First-principles data

CoRh3Te4Br4 [R3m] was studied in HSE06 (remark: doubtful: it includes the strain energy of another functional's geometry), where its formation energy referenced to the R3m phases of CoTeBr and RhTeBr equals 2.574 meV atom⁻¹.
An atomically thin sheet of Sn3PtS8 [P2/m] (1-layer) was studied in rev-vdW-DF2, where its VBM depth below vacuum equals 6.55 eV.
Within MS0, In substituting for Zn in SrZnOTe [P21] (1 in 8) is found to have a total spin moment m_s of the cell of 1 Bohr magnetons and a largest on-site spin moment of 0.244 Bohr magnetons.
An As substitutional on Ge (As_Ge) (4-fold site) in ordered CaPd2Sn0.5Ge1.5 [P-4m2] (1 in every 12 substituted) was studied in MS1 (remark: doubtful: it includes the strain energy of another functional's geometry), where its substitutional energy equals -0.05 eV.
Within LDA, the (10-10) surface of Ti2CuAl3 [P6_3/mmc] (slab thickness = 13.3 Å) is found to have a DOS within ~0.2 eV of E_F of 1.070 states/eV per atom and a largest on-site spin moment of 0.000 Bohr magnetons.
Within r2SCAN, the neutral Mg vacancy (V_Mg) (site 1 of 2) in Mg2Zn4S5Se [Cm] (36-site supercell, all Δμ = 0 relative to the elemental phases) is found to have an E_f of 6.14 eV.
Within rVV10, MoBr4 [C2/m] is found to have an E_form of -0.84 eV atom⁻¹. Experiment gives MoBr4 (phase not stated) a formation enthalpy of -76.8 kcal/mol (298 K).
Within PBEsol, VIrCoAl [F-43m] is found to have a θ_D^el of 418.2 K.